DFT results

PBEsol predicts that Mg5Zn2O7 [R-3m] (uniaxial [11-20] strain of -1.5%) has a hole mass (harmonic mean over directions) of 1.099 m_e, an energy relative to the unstrained cell of 1.922 meV/atom and a uniaxial stress, positive in tension of -4.361 GPa.
TASK gives Sn2SSe [P21/m] a hole mass (harmonic mean over directions) of 0.268 m_e.
r²SCAN+rVV10 predicts that Mo3WSe8 [Pmm2] (under biaxial strain of -1.5% in the (010) plane) has a hole mass (harmonic mean over directions) of 0.950 m_e.
PBEsol gives AgHgAsS3 [Cc] (-1.5% biaxial strain in the (001) plane) (remark: doubtful) a hole mass (harmonic mean over directions) of 0.769 m_e.
PBEsol predicts that Au2ZnSiS4 [I-42m] (4 GPa) has a hole mass (harmonic mean over directions) of 0.223 m_e.
PBE predicts that Sn2GeSiO8 [C2] (remark: doubtful) has a hole mass (harmonic mean over directions) of 4.653 m_e.
PBEsol gives FeSi-type OsSi [P213] a hole mass (harmonic mean over directions) of 1.611 m_e, a shear modulus (Hill average) of 84.05 GPa, a Young's modulus (Hill average) of 225.1 GPa, an elastic constant C11 of 275.4 GPa and an elastic constant C12 of 212.7 GPa.
PBE predicts that K4NaCl5 [C2/m] (-1% biaxial strain in the (001) plane) has a hole mass (harmonic mean over directions) of 1.731 m_e, an energy relative to the unstrained cell of 1.196 meV/atom and a mean in-plane stress, positive in tension of -0.359 GPa.